Computed values

compound  space group  case  functional  remark  surface energy γ [J/m²]  measured
Mn  Fm-3m  (110) surface, 13.5 Å film  LDA  doubtful: it includes the strain energy of another functional's geometry  3.48  -
Li2IrGa  F-43m  (110) surface, 6.3 Å film  PBEsol  -  1.21  -
BaS2  Cmcm  (001) surface, 9.0 Å film  PET-OMat-S (machine-learned potential)  -  0.30  -
Fe3Co2Ni  Cmmm  (010) surface, 5.8 Å film  PET-OMat-S (machine-learned potential)  -  2.38  -
VPt3  Pm-3m  (111) surface, 6.8 Å film  r²SCAN  doubtful  1.95  -
Cu3Au-type Pt$_3$Mn  -  (111) surface, 4.5 Å slab  PBE  doubtful: it includes the strain energy of another functional's geometry  1.57  -
In$_3$As$_2$Sb  I$\bar{4}$m2, no. 119  (100) surface, 4.4 Å slab  r²SCAN  -  0.43  -
rutile-type silica  -  (100) surface, 10.5 Å slab  PBEsol  -  1.29  SiO2 (amorphous): mean surface energy 0.26 J/m² (296 K, total surface energy (enthalpy), heat of solution)
Cd2AsBr  P3m1  (11-20) surface, 6.7 Å film  PBEsol  doubtful: it includes the strain energy of another functional's geometry  0.26  -
bcc gold  -  (111) surface, 12.4 Å slab  PBE+D3(BJ)  doubtful: it includes the strain energy of another functional's geometry  1.51  Au (Fm-3m): mean surface energy 1.41 J/m² (near melting point)
MgV$_2$O$_6$ (magnesium metavanadate)  C2/m, no. 12  (010) surface, 3.5 Å slab  CHGNet 0.3.0 (machine-learned potential)  -  0.24  -
zinc-blende GaN  F-43m  (110) surface, 11.1 Å film  LDA  doubtful: it includes the strain energy of another functional's geometry  2.25  -